trigonal Al2CS (P-3m1), element: C | an NMR calculation (GIPAW in r²SCAN-L, calibrated on measured shifts) | δ_iso(¹³C) averaged over sites 39.4 ppm